Al(C2H5)2I adsorbed on Al-terminated θ-CuAl2(001) | r²SCAN+rVV10//rev-vdW-DF2 (remark: the same calculation in rev-vdW-DF2 missed its lab check on binding energies) | ΔG of adsorption at 300 °C and a pressure of 10 Pa, harmonic adsorbate model: -0.04 eV | ΔG of adsorption at 400 °C and a pressure of 10 Pa, harmonic adsorbate model: 0.22 eV
adsorbed CO2 on the Al-terminated ZrAl3(110) slab in the D0₂₃ structure | r²SCAN+rVV10//rev-vdW-DF2 (remark: the same calculation in rev-vdW-DF2 missed its lab check on binding energies) | ΔG of adsorption at 200 °C and a pressure of 10 Pa, harmonic adsorbate model: 0.11 eV | ΔG of adsorption at 300 °C and a pressure of 10 Pa, harmonic adsorbate model: 0.36 eV | ΔG of adsorption at 400 °C and a pressure of 10 Pa, harmonic adsorbate model: 0.60 eV
Al(CH3)3 adsorbed on Al/Ru-terminated RuAl(110) | r²SCAN+rVV10//rev-vdW-DF2 (remark: the same calculation in rev-vdW-DF2 missed its lab check on binding energies; the slab's lower magnetic state isn't used) | ΔG of adsorption at 200 °C and a pressure of 10 Pa, harmonic adsorbate model: -0.75 eV | ΔG of adsorption at 300 °C and a pressure of 10 Pa, harmonic adsorbate model: -0.47 eV | ΔG of adsorption at 400 °C and a pressure of 10 Pa, harmonic adsorbate model: -0.19 eV
Al(N(CH3)2)F2 adsorbed on Al-terminated Ni2Al3(10-11) | rev-vdW-DF2 (remark: this method missed its lab check on binding energies) | ΔG of adsorption at 200 °C and a pressure of 10 Pa, harmonic adsorbate model: -1.47 eV | ΔG of adsorption at 300 °C and a pressure of 10 Pa, harmonic adsorbate model: -1.18 eV | ΔG of adsorption at 400 °C and a pressure of 10 Pa, harmonic adsorbate model: -0.90 eV
SiHF3(ads) on Rh(100) | r²SCAN+rVV10//rev-vdW-DF2 (remark: the same calculation in rev-vdW-DF2 missed its lab check on binding energies; some starts fell apart, so it may be short-lived) | ΔG of adsorption at 200 °C and a pressure of 10 Pa, harmonic adsorbate model: 0.76 eV | ΔG of adsorption at 300 °C and a pressure of 10 Pa, harmonic adsorbate model: 0.97 eV | ΔG of adsorption at 400 °C and a pressure of 10 Pa, harmonic adsorbate model: 1.18 eV
CH3C(CH2)OH(ads) on Pt(111) | r²SCAN+rVV10//rev-vdW-DF2 (remark: the same calculation in rev-vdW-DF2 missed its lab check on binding energies) | ΔG of adsorption at 200 °C and a pressure of 10 Pa, harmonic adsorbate model: -0.46 eV | ΔG of adsorption at 300 °C and a pressure of 10 Pa, harmonic adsorbate model: -0.19 eV | ΔG of adsorption at 400 °C and a pressure of 10 Pa, harmonic adsorbate model: 0.09 eV
CpH adsorbed on Al/Cu-terminated η2-CuAl(001) (axes b < c < a) | RPBE//rev-vdW-DF2 (remark: the same calculation in rev-vdW-DF2 missed its lab check on binding energies) | ΔG of adsorption at 200 °C and a pressure of 10 Pa, harmonic adsorbate model: 0.74 eV | ΔG of adsorption at 300 °C and a pressure of 10 Pa, harmonic adsorbate model: 1.03 eV | ΔG of adsorption at 400 °C and a pressure of 10 Pa, harmonic adsorbate model: 1.30 eV
CH3N(CH3)CH2C(CH3)O(ads) on NiAl(100) with Al termination | rev-vdW-DF2 (remark: this method missed its lab check on binding energies) | ΔG of adsorption at 200 °C and a pressure of 10 Pa, harmonic adsorbate model: -1.75 eV | ΔG of adsorption at 300 °C and a pressure of 10 Pa, harmonic adsorbate model: -1.42 eV | ΔG of adsorption at 400 °C and a pressure of 10 Pa, harmonic adsorbate model: -1.09 eV